{"compound": "GeSnS2Se2", "system": "sheet, +2.4% biaxial strain in its plane", "method": "PBE+D3(BJ)", "hole mass (harmonic mean over directions) [m_e]": 0.394, "energy relative to the unstrained cell [meV/atom]": 11.98, "mean in-plane stress, positive in tension [N/m]": 2.006}
{"compound": "Rh4TiW", "space_group": "F-43m", "system": "in the TiWCo4 lattice", "method": "PBE", "density of states within about 0.2 eV of the Fermi level [states/eV per atom]": 1.124}
{"compound": "VWO5", "space_group": "I4mm", "system": "on the lattice of HfWO5", "method": "PBE", "density of states within about 0.2 eV of the Fermi level [states/eV per atom]": 0.348, "spin polarisation near the Fermi level [%]": 91.81, "largest spin moment on one atom [μB]": 1.058}
{"compound": "CsCl-type RuSi", "space_group": "Pm-3m", "system": "+0.8% biaxial strain parallel to (001)", "method": "AM05+SOC", "volume [Å³/atom]": 12.4}
{"compound": "GeN2OSi", "space_group": "Cm", "system": "-1.5% biaxial strain parallel to (001)", "method": "PET-OMat-S (machine-learned potential)", "remark": "without LO-TO splitting", "highest zone-center phonon frequency [cm-1]": 966}
{"compound": "Mn6N2PdRu", "space_group": "P4/mmm", "method": "SevenNet-0 (machine-learned potential)", "lowest optical phonon at the zone centre (negative if imaginary) [cm⁻¹]": -114.1}
{"compound": "VAsBr", "space_group": "Cmmm", "system": "at 4 GPa", "method": "MACE-MPA-0 (machine-learned potential)", "volume [Å³/atom]": 21.3}
{"compound": "Ba2AgAuSb2", "space_group": "P-6m2", "system": "on the lattice of Ba2AgAuBi2", "method": "LDA", "mean distance to the nearest neighbour [Å]": 3.064, "mean distance from the Sb site to its 3 nearest neighbours [Å]": 2.802}